Calculated properties

193Ir Mössbauer spectroscopy of TiRhIrCu (space group Pmmm) was studied in r²SCAN, where its isomer shift at Ir nuclei with respect to a metallic Ir absorber equals 0.80 mm/s.
193Ir Mössbauer spectroscopy of Fe₂IrB (space group Cmcm) was studied in r²SCAN, where its isomer shift at Ir nuclei with respect to a metallic Ir absorber equals -0.01 mm/s.
Within r²SCAN, 193Ir Mössbauer spectroscopy of Sc₂HfIr (space group Cmcm) is found to have an isomer shift at Ir nuclei with respect to a metallic Ir absorber of 2.59 mm/s.
193Ir Mössbauer spectroscopy of LaHfNbIr₂ (space group I-4m2) was studied in r²SCAN, where its isomer shift at Ir nuclei with respect to a metallic Ir absorber equals 2.63 mm/s.
193Ir Mössbauer spectroscopy of CaIrF₅ (space group C2/c) was studied in r²SCAN, where its isomer shift at Ir nuclei with respect to a metallic Ir absorber equals -3.17 mm/s.
193Ir Mössbauer spectroscopy of BaIr₂Zn₅ (space group Immm) was studied in r²SCAN, where its isomer shift at Ir nuclei with respect to a metallic Ir absorber equals 0.71 mm/s.
The 193Ir Mössbauer spectrum of VNi3Ir (space group Cm) was studied in r²SCAN, where its isomer shift at Ir nuclei with respect to a metallic Ir absorber equals 1.43 mm/s.
193Ir Mössbauer spectroscopy of Sr₂NiIrO₆ (space group P2₁/c) was studied in r²SCAN, where its isomer shift at Ir nuclei with respect to a metallic Ir absorber equals 0.72 mm/s.
Within r²SCAN, the 193Ir Mössbauer spectrum of Ca2IrZn6 (space group P-3m1) is found to have an isomer shift at Ir nuclei with respect to a metallic Ir absorber of 0.14 mm/s.
193Ir Mössbauer spectroscopy of Ti₂Ni₂Ir₂ZnAl (space group P-4m2) was studied in r²SCAN, where its isomer shift at Ir nuclei with respect to a metallic Ir absorber equals 1.06 mm/s.
Within r2SCAN+rVV10, the 193Ir Mössbauer spectrum of Pt3IrTe8 (space group C2/m) is found to have an isomer shift at Ir nuclei with respect to a metallic Ir absorber of -0.59 mm/s.
193Ir Mössbauer spectroscopy of BaNiIrGa (space group R3m) was studied in r²SCAN, where its isomer shift at Ir nuclei with respect to a metallic Ir absorber equals 0.79 mm/s.
Within r²SCAN, the 193Ir Mössbauer spectrum of La2Mg4IrCu (space group Amm2) is found to have an isomer shift at Ir nuclei with respect to a metallic Ir absorber of 1.63 mm/s.
The 193Ir Mössbauer spectrum of Ca2IrPt3Ga4 (space group P-4m2) was studied in r²SCAN, where its isomer shift at Ir nuclei with respect to a metallic Ir absorber equals -0.35 mm/s.
Within r²SCAN, 193Ir Mössbauer spectroscopy of Na₂IrCuH₆ (space group P-3m1) is found to have an isomer shift at Ir nuclei with respect to a metallic Ir absorber of 0.30 mm/s.
Within r²SCAN, 193Ir Mössbauer spectroscopy of HfRhIrIn (space group F-43m) is found to have an isomer shift at Ir nuclei with respect to a metallic Ir absorber of 0.22 mm/s and a nuclear quadrupole splitting of Ir of 0.00 mm/s.
The 193Ir Mössbauer spectrum of Sr3Ir4Al4 (space group I-43m) was studied in r²SCAN, where its isomer shift at Ir nuclei with respect to a metallic Ir absorber equals 0.47 mm/s.
Within r²SCAN, 193Ir Mössbauer spectroscopy of TiCoIrZn (space group F-43m) is found to have an isomer shift at Ir nuclei with respect to a metallic Ir absorber of 0.91 mm/s.
The 193Ir Mössbauer spectrum of HfNiIrPt (space group Pmmm) was studied in r²SCAN, where its isomer shift at Ir nuclei with respect to a metallic Ir absorber equals 0.48 mm/s.
Within r²SCAN, 193Ir Mössbauer spectroscopy of W₃MnIr₄ (space group I4/mmm) is found to have an isomer shift at Ir nuclei with respect to a metallic Ir absorber of 0.80 mm/s.
Within r²SCAN, the 193Ir Mössbauer spectrum of Sr2Rh4IrSb3 (space group P-4m2) is found to have an isomer shift at Ir nuclei with respect to a metallic Ir absorber of 0.56 mm/s.
Within r²SCAN, 193Ir Mössbauer spectroscopy of K₄IrH₆ (space group Im-3m) is found to have an isomer shift at Ir nuclei with respect to a metallic Ir absorber of 0.44 mm/s and a nuclear quadrupole splitting of Ir of 0.00 mm/s.
Within r²SCAN, 193Ir Mössbauer spectroscopy of Sc₅IrBi₂ (space group Pnma) is found to have an isomer shift at Ir nuclei with respect to a metallic Ir absorber of 3.00 mm/s.
Within r²SCAN, the 193Ir Mössbauer spectrum of CaIrZnIn (space group C2/m) is found to have an isomer shift at Ir nuclei with respect to a metallic Ir absorber of 0.57 mm/s.
193Ir Mössbauer spectroscopy of La₈Ir₃PdTe₄ (space group R-3m) was studied in r2SCAN+rVV10, where its isomer shift at Ir nuclei with respect to a metallic Ir absorber equals 3.67 mm/s.
193Ir Mössbauer spectroscopy of Ac₂IrTe (space group R-3m) was studied in r2SCAN+rVV10, where its isomer shift at Ir nuclei with respect to a metallic Ir absorber equals 3.28 mm/s.
Within r²SCAN, the 193Ir Mössbauer spectrum of K2NaIrO4 (space group I-4) is found to have an isomer shift at Ir nuclei with respect to a metallic Ir absorber of 2.77 mm/s.
The 193Ir Mössbauer spectrum of La4Ir2F (space group Fd-3m) was studied in r²SCAN, where its isomer shift at Ir nuclei with respect to a metallic Ir absorber equals 3.49 mm/s.
Within r²SCAN, 193Ir Mössbauer spectroscopy of Cu3Au-type PaIr₃ is found to have an isomer shift at Ir nuclei with respect to a metallic Ir absorber of 0.62 mm/s.
Within r²SCAN, 193Ir Mössbauer spectroscopy of WFeRhIr (space group I-4m2) is found to have an isomer shift at Ir nuclei with respect to a metallic Ir absorber of 1.05 mm/s.
The 193Ir Mössbauer spectrum of Y3IrPdAgIn3 (space group P-6) was studied in r²SCAN, where its isomer shift at Ir nuclei with respect to a metallic Ir absorber equals 1.25 mm/s.
Within r²SCAN, the 193Ir Mössbauer spectrum of La3IrGa3Sn2 (space group P-62m) is found to have an isomer shift at Ir nuclei with respect to a metallic Ir absorber of 0.48 mm/s.